Calculated properties

| formula | symmetry | system | theory | remark | result |
|---|---|---|---|---|---|
| hafnon (hafnium(IV) silicate) | - | nearest-neighbor Si_Hf–v_Hf pair, charge -1, spin 1/2, about C1 symmetry, nucleus: Hf with 8 O at 1.98 to 2.36 Å, 2.36 Å from the atom with the most spin | HSE | the isotropic part lacks core polarization | isotropic hyperfine coupling constant of ¹⁷⁷Hf -11.9 MHz; ¹⁷⁷Hf anisotropic hyperfine parameter b (A∥ = a + 2b) -0.49 MHz |
| pristine surface of amorphous HfO2 | - | reacted HfCl4 (split into Cl3Hf (on Hf and O) and Cl (on Hf)), surface concentration Γ = 0.84 nm⁻² | r2SCAN on r2SCAN+rVV10 geometries | one small patch, and a learned potential made the glass; other products may be lower | vacuum-level shift upon adsorption (vs. the adsorbate-free surface) 0.93 eV |
| clean (111) surface of iridium | - | C atom (bonded to 3 H and N; C-N 1.47 Å; one of 5 alike) of intact adsorbed Al(NMe2)3, surface concentration Γ = 0.98 nm⁻² | PBEsol ΔSCF on r2SCAN+rVV10 geometries | not checked against measurements | core-level C 1s binding-energy shift (relative to C bonded to 3 H and N in gaseous Al(NMe2)3, after adding the adsorbate-free surface's work function) -0.48 eV |
| amorphous 2:3:1 indium-gallium-zinc oxide | - | In atom (neighbours O at 2.06, 2.13, 2.14, 2.19, 2.26 and 2.53 Å; nearest metal Ga at 3.07 Å; 4.97 Å from the defect) at an O vacancy with one H 4.0 Å away (charge 0; as H on metal; the missing O was bonded to 2 In and 2 Ga; the metals nearest to the vacant site are In at 1.7 Å, Zn at 1.8 Å, Ga at 2.2 Å, Ga at 3.2 Å and Ga at 3.6 Å) | HSE06 on r2SCAN geometries | a learned potential made the glass; it may ionize in a larger cell; this form is never the stable one in HSE06 | site-projected s spin magnetisation (PAW sphere) 0.003 electrons; on-site p spin magnetisation within the PAW radius 0.001 electrons; d-orbital spin population in the atom's PAW sphere 0.000 electrons |
| ordered Hf0.5Zr0.5O2 | Pc | nearest-neighbor C_O–Mg_Hf pair, polar orthorhombic phase, Hf and Zr in alternate (001) planes, charge -2, at a 3-fold site of O, C1 symmetry, local vibrational mode: the only one, mainly a stretch of O-C | r²SCAN | its lab check passed, but had no case like this | harmonic isotope shift ν(¹³C) − ν(¹²C) for substitution of the defect C atom -21.7 cm^-1; ¹⁶O → ¹⁸O isotope shift of the harmonic frequency for an O atom 1.52 Å from the defect C atom -11.1 cm^-1 |
| OH-terminated amorphous InGaZnO4 (6.9 OH nm⁻²) | - | W atom (in F4W; bonded to 4 F, and to 2 O of the surface) of the adsorbed product of the step O-H* + O-WF5* → (O)2WF4* + HF (earlier: WF6 binds at O-H and loses F as HF), surface concentration Γ = 0.86 nm⁻² | PBEsol ΔSCF on r2SCAN+rVV10 geometries | its lab check passed, but had no case like this; one small patch, and a learned potential made the glass; the surface is metastable, as it has a lower form; its calibration, in a metal, may not carry over; the product may have lower forms; less sure, as electrons probably drifted into a level that the hole pulls down; functionals disagree widely; less sure for a transition metal in a compound | W 4f7/2 core-level binding energy (CLBE, from the surface's pre-adsorption vacuum level, aligned to one measured peak) 41.03 eV |
| hydroxylated anatase TiO2(001), with 4.7 terminal OH per nm² | - | surface Ti atom (bonded to 4 O, and to 2 F of the adsorbate; 1.7 Å below the adsorbate-free surface's top heavy atom) beside reacted NF3 (split into NO (with O from the slab, with no bond to the surface) and 3 × F (on Ti)), coverage 0.78 per nm² | PBEsol ΔSCF on r2SCAN+rVV10 geometries | its lab check passed, but had no case like this; the real surface's full reconstruction is left out; its calibration, in a metal, may not carry over; other products may be lower; less sure, as electrons probably drifted into a level that the hole pulls down; less sure for a transition metal in a compound | Ti 2p3/2 core-level binding energy (CLBE, from the surface's pre-adsorption vacuum level, aligned to one measured peak) 463.47 eV |
| zinc at the coincidence-lattice interface between the (001) faces of Mo and TiN | - | solute on an Mo site, 1.6 Å from the interface, 0.79 nm²/solute, 8:9 matched surface cells, rotated 45°, TiN strained by -0.7%/-0.7% | r²SCAN | not checked against measurements; an idealized interface, with no sites tried inside the TiN | E_seg vs. substitutional solute in bulk Mo (E_seg < 0: segregation favored) -0.66 eV |
| WN (tungsten mononitride) | Pm-3m | He_i center, most favorable site, He coordination: 6 N, reference state: He(g) | r2SCAN+rVV10 on rescaled r2SCAN geometries | not checked against measurements | solution energy without ZPE correction 1.44 eV; dissolution energy with r2SCAN zero-point correction 1.57 eV |
| a-Ga-Zn-O (cation ratio Ga:Zn = 1:2) | - | O atom (bonded to 1 Ga and 3 Zn; 2.88 Å from the defect) at an O vacancy holding one H (charge -1; as H on metal; the missing O was bonded to 1 Ga and 3 Zn; nearest metals Ga at 1.8 Å, Zn at 2.1 Å, Zn at 2.2 Å, Zn at 2.8 Å and Zn at 3.2 Å) | r²SCAN | not checked against measurements; a learned potential made the glass; metals trap two of the electrons, and in HSE06 such forms are almost never as stable as charge +1; without the cell's charged background, about 0.2 eV higher per unit of positive charge; with the core hole its sign may differ | O 1s BE shift (initial state only) vs. mean O BE of the defect-free film 0.81 eV; initial-state chemical shift of the O 1s XPS binding energy from the same atom's defect-free value 0.06 eV |
| germanium (100) surface in the 2×1 reconstruction with one hydrogen atom bonded to each dimer atom | - | C atom (in C2H5Zn; bonded to 3 H and C) of the adsorbed product of the step Ge-H* + ZnEt2 → Ge-ZnEt* + C2H6, surface concentration Γ = 0.78 nm⁻² | PBEsol ΔSCF on r2SCAN+rVV10 geometries | its lab check passed, but had no case like this; the product may have lower forms | C 1s core-level binding energy (CLBE, from the surface's pre-adsorption vacuum level, aligned to one measured peak) 289.25 eV |
| a-In-Zn-O (cation ratio In:Zn = 1:3) | - | Zn atom (bonded to 4 O; 2.56 Å from the defect) at an O vacancy holding two H (charge +2; as one H on metal and a hydroxyl; the missing O was bonded to 4 Zn; nearest metals Zn at 1.9 Å, Zn at 1.9 Å, Zn at 2.1 Å, Zn at 3.2 Å and Zn at 3.4 Å) | r²SCAN | such values missed their lab check; a learned potential made the glass | electric quadrupole interaction constant C_Q(⁶⁷Zn) 13.6 MHz; η (EFG) 0.42 |
| reaction CH3OH* → CH3* + OH* on Ru(10-15) precovered with 1.8 acac per nm² | - | 1.69 nm² cell, acac: acetylacetonate | optB88-vdW//rev-vdW-DF2 | not checked against measurements | ΔE of reaction with adsorbates at infinite separation -0.98 eV |
| aqueous Ga–P oxidation reaction between H2O2 and the Ga(OH)2(H2O)–PH2 molecular cluster model of GaP | - | explicit solvation by 3 extra waters, 1 molar etchant, oxidation in more than one elementary step | ωB97M-V/C-PCM//B3LYP-D4 | this method missed its lab check; the change with temperature is unreliable; probably too high, as this functional overestimates saddles with a long O-O bond; the metal has fewer neighbors than in many solids, so may react far more easily than its film; the metal may hold too few waters; ωB97M-V's barriers on metals are below measured ones | log10(k_Eyring/s⁻¹) per bond at 80 °C with 1 mol/L etchant -1.7 |
| interstitial H in amorphous In-Hf-Zn oxide (In:Hf:Zn = 3:1:2) | - | charge -1, as a hydroxyl whose O is bonded to Zn at 2.12 Å, In at 2.19 Å, Zn at 2.25 Å, with the next O 2.32 Å from H | r²SCAN | a learned potential made the glass; this method's wavenumbers just missed their lab check | harmonic O-H stretching frequency 3444 cm^-1; bond length d(O-H) 0.977 Å; net charge on H by Bader partitioning 0.52 e |
| w-aluminium nitride | - | nearest-neighbor Ca_Al–Si_Al pair, most stable geometry for each charge state | HSE | the spin is unsure; the pair may not be bound; not checked against measurements | (+/2+) level relative to the valence band maximum 0.04 eV; pressure dependence of the (+2/+1) level above EV, d(ET − EV)/dP -5 meV/GPa; d(EC − ET)/dp, +2/+1 level 48 meV/GPa |
| MeOH adsorbed on GaN(0001), with three Cl for every four top Ga atoms | - | molecular adsorption, coverage 0.95 nm⁻² | r2SCAN+rVV10 | the slab has an unscreened polarization field; at best metastable, as a reacted form is lower in r2SCAN+rVV10 | shortest interfacial O-Ga bond, adsorbate O to substrate Ga 1.96 Å; minimum H-bond length, adsorbate O-H···Cl (H···acceptor distance) 1.85 Å; largest C-O bond length change, adsorbed minus free molecule 0.041 Å; largest O-H bond length change, adsorbed minus free molecule 0.040 Å; largest C-H bond length change, adsorbed minus free molecule -0.008 Å |
| 3C-carborundum | F-43m | Co_i center, ground-state configuration along the migration path | r²SCAN | not checked against measurements | lowest principal elastic dipole moment at charge +1 and EF = Ev (positive sign: defect expands the lattice) 13.6 eV; middle eigenvalue of the elastic dipole tensor, charge state +1, EF at the valence band maximum (positive for lattice expansion) 13.6 eV; largest principal value of the elastic dipole tensor in charge state +1 with the Fermi level at the VBM (positive for lattice expansion) 13.9 eV |
| amorphous 1:3:2 indium-gallium-zinc oxide | - | O atom (bonded to 1 In, 2 Ga and 1 Zn; 2.17 Å from the defect) at an O vacancy holding two H (charge +2; as one H on metal and a hydroxyl; the missing O was bonded to 2 Ga and 2 Zn; nearest metals Zn at 1.5 Å, Ga at 1.9 Å, Zn at 2.2 Å, Ga at 2.3 Å and Ga at 3.3 Å) | HSE06 on r2SCAN geometries | such values missed their lab check; a learned potential made the glass | C_Q(¹⁷O) 4.89 MHz |
| polar orthorhombic (Pca21) Hf0.25Zr0.75O2 with Sc on 12.5% of the cation sites and compensating vacancies on 3.12% of the O sites | - | stress-free, one quasi-random Zr21Hf7Sc4O62 cell, lowest unconstrained path found for polarization reversal in 32 formula units | r2SCAN+rVV10 | not checked against measurements; its saddle is one of uniform reversal | polarization switching barrier 12.8 meV per formula unit |
| the gas-phase protolysis MoO2BrI + HI → MoO2I2 + HBr | - | - | ωB97X-D3(BJ) | - | length of the reacting Mo–Br bond in the first reactant 2.38 Å; Mayer bond index for the Mo-Br bond that reacts in the first reactant 1.03; Hirshfeld charge q_Mo in reactant 1 0.79 e; second reactant's reacting H–I bond length 1.61 Å; MBO of the reacting H–I bond in reactant 2 0.99 |
| θ-aluminum(III) oxide | - | Mg_Al center, charge +1, spin 1, on the Al site with 6 O at a mean 1.93 Å, about Cs symmetry, nucleus: Mg with 6 O at 1.94 to 2.12 Å, part of the defect, 2.11 Å from the atom with the most spin | HSE | - | ²⁵Mg nuclear quadrupole coupling constant -10.2 MHz; quadrupole asymmetry parameter 0.66; site spin magnetisation (Voronoi-cell integration) -0.007 electrons; l = 0 projected spin population in the atom's PAW sphere -0.002 electrons; spin-up minus spin-down p occupation in the atom's PAW sphere -0.002 electrons; d-orbital spin population in the atom's PAW sphere -0.001 electrons |
| one nitrogen atom introduced into the amorphous TaC structure | - | averaged over cells, tunneling neglected | RPBE + harmonic transition-state theory on rescaled r2SCAN geometries and vibrations | not checked against measurements; the glass itself settled at a site, which makes this unsure; a cell of the glass isn't fully settled; the settled glass's own saddles weren't calculated, which makes the barrier unsure; a most stable site has a host atom moved to another place, and a lower one may have been missed; the chain of hops may not join up in DFT; a site's energy may be too low, if the glass itself settled; an unconverged hop may be higher; for H in metallic glasses such barriers are mostly above the measured ones; a learned potential made the glass; may be off by several orders of magnitude | lg(D/(m²·s⁻¹)) at 25 °C -65.9; lg(D/(m²·s⁻¹)) at 100 °C -54.0; lg(D/(m²·s⁻¹)) at 400 °C -33.0 |
| zinc-blende InP | F-43m | O on P's site next to Si on In's site, charge +1, spin 1/2, about Cs symmetry, nucleus: In with 4 P at 2.55 to 2.57 Å, 4.16 Å from the atom with the most spin, mean of 2 alike | DD-PBE0 on HSE06 geometries | this charge is never the stable one; the isotropic part lacks core polarization | Fermi contact hyperfine parameter a of ¹¹⁵In 92.7 MHz; b(¹¹⁵In) (A∥ = a + 2b) 5.44 MHz |
| a-In-Ga-O (cation ratio In:Ga = 1:2) | - | O atom (bonded to 1 In and 2 Ga; 3.10 Å from the defect) (the lower in coupling of 2 such) at an O vacancy (charge 0; the missing O was bonded to 2 In and 1 Ga; nearest metals Ga at 1.4 Å, In at 2.1 Å, In at 2.5 Å, Ga at 2.9 Å and Ga at 3.3 Å) | HSE06 on r2SCAN geometries | such values missed their lab check; a learned potential made the glass | C_Q(¹⁷O) 3.82 MHz |
| Si0.5Ge0.5(100)-(2×1), with one H on each dimer atom, after adsorbing 3.3 HCl per nm² | - | 1.23 nm² cell | r2SCAN+rVV10 | a rebuilt layer, which a real surface needn't reach; from a provisional projection; one random arrangement of the alloy | average H–Si ICOHP of added H bonded to 1 Si -6.10 eV; mean ICOBI per H–Si bond, added H with 1 Si neighbors 0.92 |
| amorphous 2:1:2 indium-gallium-zinc oxide | - | O atom (bonded to 1 In, 1 Ga and 1 Zn; 3.68 Å from the defect) at interstitial H (charge +1; as a hydroxyl; nearest metals Zn at 2.5 Å, In at 2.7 Å, Zn at 2.7 Å, In at 2.8 Å and In at 3.5 Å) | r²SCAN | not checked against measurements; a learned potential made the glass; includes a lasting rearrangement of the glass; without the cell's charged background, about 0.2 eV higher per unit of positive charge; with the core hole its sign may differ | O 1s BE shift (initial state only) vs. mean O BE of the defect-free film -0.31 eV; initial-state chemical shift of the O 1s XPS binding energy from the same atom's defect-free value -0.05 eV |
| polar o-phase (Pca21) Hf0.5Zr0.5O2(001) with RuAl(110) top and bottom contacts shorted together | - | 8 cation planes thick, ordered alloy, CsCl-type RuAl strained to fit the film, abrupt single-domain model, polarization counted from cubic fluorite, with 1/2 O removed and 1/2 F added for each outermost cation at its top interface, polarized toward the top interface | r2SCAN+rVV10 | not checked against measurements | change in electron barrier height at the top interface relative to the stoichiometric interface 0.58 eV |
| the fifth transition state in the aqueous cleavage of the Ge-O bond of Ge(OH)F2-OSiH3 (a cluster model of SiGe's oxide) by H3PO4 | - | 3 further explicit waters, etchant at 1 mol/L, associative path; at this point: Ge-O breaks | B3LYP-D4/C-PCM | - | Ge(central)–O(leaving) bond length 2.809 Å; imaginary frequency (absolute value) 88 cm^-1 |
| gaseous Ru(CO)4(thf) | - | name: tetracarbonyl(tetrahydrofuran)ruthenium | G0W0@ωB97X-D3(BJ)//ωB97X-D3(BJ) | not checked against measurements | EB of occupied level 1 (numbered from the HOMO, degenerate levels grouped) 7.6 eV; EB of occupied level 2 (numbered from the HOMO, degenerate levels grouped) 9.3 eV; EB of occupied level 3 (numbered from the HOMO, degenerate levels grouped) 11.4 eV; EB of occupied level 4 (numbered from the HOMO, degenerate levels grouped) 13.0 eV; EB of occupied level 5 (numbered from the HOMO, degenerate levels grouped) 13.1 eV; EB of occupied level 6 (numbered from the HOMO, degenerate levels grouped) 13.5 eV |
| tetragonal (P42/nmc) Hf0.5Zr0.5O2:Eu with Eu at a cation-site fraction of 12.5% and compensating V_O at an O-site fraction of 3.12% | - | stress-free, Hf14Zr14Eu4O62 SQS supercell, one configuration | r2SCAN+rVV10 | the tetragonal cell is distorted, and is tetragonal only on average; nearer to cubic than to tetragonal | effective coordination of O atoms 3.5; average bond distance of O to its bonded neighbors 2.168 Å |
| the reaction SiH2I2* → SiH2I* + I* on Co/Si-terminated CoSi(100) precovered with 1.9 (EtCp) per nm² | - | 1.56 nm² cell | harmonic transition-state theory on optB88-vdW//rev-vdW-DF2 | the same calculation in rev-vdW-DF2 missed its lab check on clean surfaces' barriers; it may split as it lands; the barrier may be too low, as DFT didn't follow the whole path | lg(k_fwd/s⁻¹) at 200 °C 5.5; lg(k_fwd/s⁻¹) at 300 °C 6.8; lg(k_fwd/s⁻¹) at 400 °C 7.7 |